Computed values

Task: estimate the r2SCAN result for HfZrPtCo in F-43m.
Answer: formation energy -0.7 eV/atom

Task: estimate the BEEF-vdW result for Ti2OF5 in #44.
Answer: formation energy -3.4 eV/atom

Task: estimate the optB88-vdW result for Mg3Y2CuAu in #5 (C2 order) (remark: doubtful: it includes the strain energy of another functional's geometry).
Answer: formation energy -0.3 eV/atom

Task: estimate the RPA@r2SCAN result for Cr3Ni in #223 (remark: doubtful: it includes the strain energy of another functional's geometry).
Answer: formation energy 0.1 eV/atom

Task: estimate the PBEsol result for SrMgPt2Si2 in #164.
Answer: formation energy -0.9 eV/atom

Task: estimate the LDA result for C6H22Cl4N2Sn in P-1 (remark: doubtful: it includes the strain energy of another functional's geometry).
Answer: formation energy -0.5 eV/atom

Q: What does r2SCAN+SOC give for Ti2MoAl in #123 (remark: doubtful: it includes the strain energy of another functional's geometry)?
A: The formation energy is -0.4 eV/atom.

Q: What does MACE-MPA-0 (machine-learned potential) give for VMnCoNi in #47?
A: The formation energy is -0.2 eV/atom.

Q: What does vdW-DF2 give for Mg2CoCuN2 in #47 (remark: doubtful: it includes the strain energy of another functional's geometry)?
A: The formation energy is -0.3 eV/atom.

Q: What does SCAN give for Sc6AlGaO in #129 (remark: doubtful: it includes the strain energy of another functional's geometry)?
A: The formation energy is -1.0 eV/atom.

Task: estimate the r2SCAN+rVV10 result for W2ReS4Se2 in #8 (remark: doubtful: it includes the strain energy of another functional's geometry).
Answer: formation energy -0.7 eV/atom

Task: estimate the PBEsol result for SmLa2O4Cl in P4/mmm.
Answer: formation energy -3.2 eV/atom

Q: What does PET-OMat-S (machine-learned potential) give for NbW2Se2Te4 in #156 (remark: doubtful: it includes the strain energy of another functional's geometry)?
A: The formation energy is -0.3 eV/atom.

Q: What does vdW-DF-C09 give for C4H6Cl10Ge4 in #2 (remark: doubtful: it includes the strain energy of another functional's geometry)?
A: The formation energy is -0.6 eV/atom.

Q: What does PBEsol give for Pt5NiCu4 in #123?
A: The formation energy is -0.1 eV/atom.

Q: What does PBEsol give for MoCo2Cu in #139?
A: The formation energy is 0.0 eV/atom.